Calculated properties

Compound & Space group & System & Functional & Remark & Result \\
\hline
CoF2(110) & - & reaction Co(hfac)* + F* + Hhfac(g) → Co(hfac)2* + HF(g) at a top Co atom (originally bonded to 5 F), 1.25 nm² cell & RPBE//r2SCAN+rVV10 & not checked against measurements; its electronic state is in doubt & reaction energy of ligand uptake 1.50 eV \\
Mn monomer on bare TiC(100) & - & - & rev-vdW-DF2 & the same calculation in r2SCAN+rVV10 missed its lab check on barriers; functionals disagree on its spin & activation energy for adatom hopping along the easiest direction 0.194 eV \\
reactant complex of the gas-phase abstraction Ir(acac)(cod) + CH3 → Ir(CH3C(O)CHC(CH2)O)(cod) + CH4 & - & doublet; acac: acetylacetonate, cod: 1,5-cyclooctadiene & PBE0-D3(BJ)//ωB97X-D3(BJ) & not checked against measurements & enthalpy minus the summed enthalpies of the isolated reactants, all at 298 K -72.2 kJ mol⁻¹ \\
α-cristobalite SiO2(101) with 4.9 OCH3 per nm² & - & B atom (in BCl2; bonded to 2 Cl, and to O of the surface) of reacted BCl3 (split into BCl2 (on O) and CH3Cl (with CH3 from the slab, with no bond to the surface)), coverage 0.61 per nm² & r2SCAN on r2SCAN+rVV10 geometries & other products may be lower & ground-state Bader charge of B 2.19 e; atoms-in-molecules (AIM) charge on B with the core vacancy present and its charge counted 1.21 e; Bader electron gain ΔN of the adsorbate in response to core ionization (overestimates the transferred charge) 0.48 \\
2H-MoSe2 & - & bismuth dopant on a molybdenum site (BiMo) & r2SCAN+rVV10 with HSE06 band edges & a charge may not be stable; this method missed its lab check & most positive thermodynamically stable charge state 1 e; lowest stable net charge -2 e \\
Pca2₁ HfO2 with 6.25% Mg on cation sites, compensated by vacancies on 3.12% of O sites & - & (001)-oriented film at -2% epitaxial strain, biaxial, one Hf30Mg2O62 special quasirandom structure, uniform switching through the Pbcm phase, oxygen ions passing through the cation planes & DFT-PBEsol & not checked against measurements & ferroelectric switching barrier 144.8 meV per formula unit; end-point energy difference of the switching path (final minus initial) at fixed dopant arrangement 16.9 meV per formula unit; Psp (half the switching charge along c) 69.0 μC/cm2 \\
amorphous In-Ga-Zn oxide (In:Ga:Zn = 2:3:1) & - & O atom (bonded to 4 In; 3.73 Å from the defect) at an O vacancy (charge +2; the missing O was bonded to 2 In, 1 Ga and 1 Zn; nearest metals In at 2.3 Å, In at 2.6 Å, Zn at 2.7 Å, Ga at 2.7 Å and In at 3.4 Å) & DFT (r2SCAN) & such values missed their lab check; a learned potential made the glass & NQCC C_Q for ¹⁷O -1.65 MHz; asymmetry parameter η of the electric field gradient tensor 0.49 \\
amorphous ternary oxide containing indium and gallium in a mole ratio of 1 to 2 & - & O atom (bonded to 3 Ga; 2.69 Å from the defect) at an O vacancy holding one H (charge +1; as H on metal; the missing O was bonded to 2 Ga; nearest metals Ga at 1.8 Å, Ga at 2.0 Å, Ga at 2.7 Å, In at 3.3 Å and In at 3.6 Å) & LAK on r2SCAN geometries & such values missed their lab check; a learned potential made the glass & NQCC C_Q for ¹⁷O 5.67 MHz \\
amorphous ternary oxide containing indium and gallium in a mole ratio of 2 to 1 & - & O atom (bonded to 3 Ga at 1.86 to 2.07 Å), defect-free, melt-quenched sample 5 & LAK on r2SCAN geometries & such values missed their lab check; a learned potential made the glass & NQCC C_Q for ¹⁷O -4.04 MHz \\
amorphous ternary oxide containing gallium and zinc in a mole ratio of 5 to 1 & - & O atom (bonded to 2 Ga and 1 Zn at 1.83 to 2.02 Å), defect-free, melt-quenched sample 7 & LAK on r2SCAN geometries & such values missed their lab check; a learned potential made the glass & NQCC C_Q for ¹⁷O 4.85 MHz \\
interstitial O near the interface of SiO2 on 4H-SiC(11-20) & - & 3.5 Å into the amorphous SiO2 from interface 1, bonded to 1 O + 1 Si at charge +1, bonded to 2 Si at charge -2 & hybrid DFT (HSE06) & one site in one model; the defect moves or rebonds away from this site; not converged with the cell's size; this method missed its lab check & defect effective U parameter centered on charge state 0 2.71 eV \\
an O vacancy with added 2 Cl near the interface of amorphous SiO2 on amorphous InGaZnO4 & - & 1.3 Å into the amorphous InGaZnO4 from interface 1 & DFT (r2SCAN) & one site in one model; the glass itself may hold the carrier; includes a wider rearrangement of the stack; its depth differs with its charge; the same calculation in HSE06 missed its lab check & trap energy ET − EV for the +2/0 transition, with respect to the a-InGaZnO4 valence band 0.71 eV \\
amorphous In-Ga oxide (In:Ga = 3:1) & - & O atom (bonded to 1 In and 2 Ga; 3.34 Å from the defect) at interstitial H (charge -1; as H on metal; nearest metals Ga at 1.6 Å, Ga at 2.9 Å, In at 2.9 Å, In at 3.0 Å and Ga at 3.2 Å) & HSE06 on r2SCAN geometries & such values missed their lab check; a learned potential made the glass; usually not the lowest form at this charge & NQCC C_Q for ¹⁷O 4.81 MHz \\
Ru(CO)5(a) → Ru(CO)4(a) + CO(a) on hydrogen-precovered ruthenium (0001) at 10.1 H nm⁻² & - & surface cell area 1.59 nm² & harmonic transition-state theory on optB88-vdW//rev-vdW-DF2 & the same calculation in rev-vdW-DF2 missed its lab check on clean surfaces' barriers; a ligand is bound by another atom than usual; an adsorbed state may be short-lived; it may split as it lands; the search may have missed a lower arrangement of the layer; may be too fast, as any rise to the separated fragments isn't counted & log10 k_fwd (s⁻¹) at 200 °C 12.9; log10 k_fwd (s⁻¹) at 300 °C 13.1; log10 k_fwd (s⁻¹) at 400 °C 13.1 \\
ceria (CeO2) & Fm-3m & Au on Ce's site, in the growth that favours it most, with chemical potentials relative to the elements of 0 eV for Au and -8.97 eV for Ce & r2SCAN with HSE06 band edges & a lower state may be missing; not checked against measurements & E_f(q = -2, EF = E_VBM) 8.18 eV; E_f(q = -3, EF = E_VBM) 11.25 eV \\
reaction Co(Me-amd)2* → Co(Me-amd)* + Me-amd* on Si-terminated CoSi2(111) precovered with 2.0 Me-amd per nm² & - & 1.49 nm² cell, Me-amd: N,N'-dimethylacetamidinate & RPBE//rev-vdW-DF2 & the layer rearranges into a higher form than its reference, and a lower one may exist; no saddle was found on the path & E_max of the proposed path vs. gas-phase reactant 1.07 eV \\
hydrogen interstitial defect in a-In-Al-O, In/Al = 2/1 & - & mean value over the sites & HISS & a learned potential made the glass; not checked against measurements; only 6 of 12 sites gave a value; in r2SCAN it would probably ionise first at most sites; a larger cell would probably lower r2SCAN's barrier at some sites & lowest Eb, metal-bound H → OH, single hop, charge -1 1.22 eV \\
(0001)-oriented β-Si3N4 with 6.0 NH2 and 6.0 NH surface species per nm² & - & band of the antisymmetric Si-N stretch of N bonded to Hf and two Si (one mode per cell) at the reacting site before the step N-H* + N-Hf(NH2)3* → (N)2Hf(NH2)2* + NH3 (earlier: HfCl4 binds at N-H and loses Cl as HCl, then NH3 replaces the grafted group's Cl with NH2, releasing HCl (three times)), cell area 1.5 nm² & DFT-PBEsol & - & mean bond distance of the stretching bonds 1.704 Å \\
AlCl2(H2O)–SbH2 in aqueous solution & - & starting species, no attack yet on the dash-marked bond & B3LYP-D4/C-PCM & - & Al-Sb bond distance (bond to the leaving group) 2.647 Å \\
homogeneous gas-phase protolytic reaction between SiH2Cl2 and CH3CH2OH producing SiHCl2OCH2CH3 and H2 & - & - & PW6B95-D3(BJ)//ωB97X-D3(BJ) & - & ΔrH(298 K) -109.6 kJ mol⁻¹ \\
In2O3 in the amorphous state & - & O atom (bonded to 4 In; 3.92 Å from the defect) at an O vacancy with one H 2.1 Å away (charge -1; as H on metal; the missing O was bonded to 3 In; the metals nearest to the vacant site are In at 1.6 Å, In at 1.8 Å, In at 2.1 Å, In at 3.6 Å and In at 3.8 Å) & HSE06 on r2SCAN geometries & such values missed their lab check; a learned potential made the glass; it may ionize in a larger cell; metals trap two of the electrons, and in HSE06 such forms are almost never as stable as charge +1 & NQCC C_Q for ¹⁷O -2.27 MHz \\
monoclinic ZrO2(-111) hydroxylated to 4.5 bridged OH groups/nm² & - & C atom (bonded to H, 2 C and Ru, and to Zr of the surface) of intact adsorbed Ru(EtCp)2, at a coverage of 0.75/nm² & r2SCAN ΔSCF on r2SCAN+rVV10 geometries & not checked against measurements & core-level C 1s binding-energy shift (relative to C bonded to H, 2 C and Ru in gaseous Ru(EtCp)2, 1.43, 1.43 and 2.18 Å from its heavy neighbours) -0.69 eV; initial-state part of the C 1s shift (relative to C bonded to H, 2 C and Ru in gaseous Ru(EtCp)2, 1.43, 1.43 and 2.18 Å from its heavy neighbours) 0.36 eV; final-state (screening) part of the C 1s shift (relative to C bonded to H, 2 C and Ru in gaseous Ru(EtCp)2, 1.43, 1.43 and 2.18 Å from its heavy neighbours) -1.05 eV \\
bare TiO2 anatase (101) surface & - & surface Ti atom (bonded to 5 O, and to N of the adsorbate; 0.4 Å below the adsorbate-free surface's top heavy atom) beside the adsorbed product of the step SiH3* → SiH2* + H* (earlier: SiH3(NiPr2) dissociates at its bond to NiPr2), at a coverage of 0.86/nm² & r2SCAN+rVV10 & the product may have lower forms & shortest Ti–O bond length 1.95 Å; maximum Ti–O bond length 2.18 Å; substrate–adsorbate bond distance d(Ti–N) 1.88 Å \\
ferroelectric orthorhombic HfO2 & - & fluorine dopant on an oxygen site paired with a titanium dopant on a hafnium site (FO–TiHf), charge -1, spin 1, on the O site with 3 Hf at a mean 2.10 Å, about C1 symmetry, nucleus: Ti with 6 O at 2.16 to 2.39 Å and 1 F at 2.20 Å, part of the defect and with the most spin & DD-PBE0 on HSE06 geometries & transition-metal guests' couplings missed their lab check; the electron may be partly the host's own; the orbital term is left out, and may be large & ⁴⁷Ti anisotropic hyperfine coupling b (A∥ = a + 2b) -2.38 MHz \\
ZnTe:P (F-43m, N_P = 5.6×10²⁰ cm⁻³, 3.12% of Te sites) & - & neutral dopant superlattice, r2SCAN+rVV10 cell parameters of the undoped host & DFT (r2SCAN) & the same calculation in HSE06 missed its lab check & relative change in the optical effective mass due to spin-orbit coupling for the undoped host at the same hole density in the rigid-band approximation 13 % \\
amorphous ternary oxide containing indium and zinc in a mole ratio of 5 to 1 & - & O atom (bonded to 4 In; 3.77 Å from the defect) at interstitial H (charge -1; as H on metal; nearest metals In at 1.7 Å, In at 2.5 Å, In at 3.1 Å, In at 3.3 Å and In at 3.4 Å) & LAK on r2SCAN geometries & such values missed their lab check; a learned potential made the glass; usually not the lowest form at this charge; includes a lasting rearrangement of the glass & NQCC C_Q for ¹⁷O 1.65 MHz \\
clean RuAl(110) surface & - & ordered monolayer of the phosphonic acid C4H11O3P (R-PO(OH)2 → RPO3* + H2, R = butyl), molecular coverage 3.99 nm⁻², 1 per periodic cell & rev-vdW-DF2 & r2SCAN+rVV10's magnetism here may be an artefact & count of tail torsion angles in the gauche state 0 per cell; average number of bonds anchoring the adsorbate to the surface 4 per molecule; average distance from the adsorbate's O to the surface Al atoms it is bonded to 1.91 Å; average distance from the adsorbate's O to the surface Ru atoms it is bonded to 2.29 Å \\
K/Nb co-doped perovskite BaTiO3 (1 K_Ba + 1 Nb_Ti per 8 f.u.) & - & one special quasirandom structure, relaxed to σ = 0, space group Cm, pseudocubic a ≤ b ≤ c, single-domain, T = 0 K, constant strain & DFT (LDA) & the same calculation in r2SCAN+rVV10 missed its lab check; seems to include a switch that may be irreversible; the cell is polar, so this may be a frozen ferroelectric's response & relative permittivity εr in the c direction from the D–E chord between ±1 MV/cm 246; electric polarisation induced by a 1 MV/cm field in the less polarisable sense of the c axis 5.53 μC/cm2; energy storage density at 1 MV/cm in the stiffer direction along the c axis 2.57 J/cm³; field-induced polarisation along c at 1 MV/cm, softer sense 37.92 μC/cm2; Wst at 1 MV/cm (field along the softer of ±c) 3.23 J/cm³ \\
homogeneous gas-phase protolytic reaction between NiCl2 and HI producing NiClI and HCl & - & - & transition-state theory with Eckart tunneling on ωB97M-V//ωB97X-D3(BJ) & this method missed its lab check on rates; overstated, as the saddle lies below the reactants & log₁₀ reaction probability per collision (100 °C, high-pressure limit) -0.4; log₁₀ reaction probability per collision (200 °C, high-pressure limit) -0.7; log₁₀ reaction probability per collision (300 °C, high-pressure limit) -0.9; log₁₀ reaction probability per collision (400 °C, high-pressure limit) -1.0 \\
the reaction Sc(Me-amd)Cp2* → Sc(Me-amd)(Cp)* + (Cp)* on Al/Sc-terminated Al3Sc(111) precovered with 15.3 Al per nm² & - & 2.03 nm² cell, Me-amd: N,N'-dimethylacetamidinate & RPBE//rev-vdW-DF2 & the surface itself rearranges; the layer rearranges into a higher form than its reference, and a lower one may exist; the path may rise further; only an estimate, as no saddle converged & ETS relative to the gas-phase reactant 1.81 eV \\
rutile-phase TiO2 containing 1 Sc and 1 Sb in place of Ti atoms per 16 formula units & - & most stable configuration found, relaxed to zero stress, Fmm2, undistorted rutile cell axes a ≤ b & DFT-PBEsol & not checked against measurements; functionals disagree on whether it's polar; undoped rutile TiO2 comes out much too soft; includes local shifts around the defects & average a-axis polar displacement of titanium atoms 0.000 Å; average polar shift of Ti in the b direction 0.000 Å; average c-axis polar displacement of titanium atoms 0.057 Å \\
a-InGaZnO (In:Ga:Zn = 1:3:2) & - & O atom (neighbours Zn at 1.91 Å (which has 4 O), Zn at 1.94 Å (4 O), Zn at 1.97 Å (4 O), Zn at 2.01 Å (5 O)), no defects, quench #5, broadening = 1 eV, energy calibrated to expt. ZnO peak & r2SCAN with a full core hole & not checked against measurements; a learned potential made the glass & oxygen K-edge photoabsorption cross section at peak 1 of 4 0.81 Mb; X-ray absorption cross-section σ at the 2nd of 4 O K-edge peaks 0.99 Mb; O K-edge XANES intensity at the top of peak 3 of 4 (as a cross section) 0.60 Mb; maximum cross-section of the 4th of 4 peaks in the O K-edge absorption spectrum 0.63 Mb \\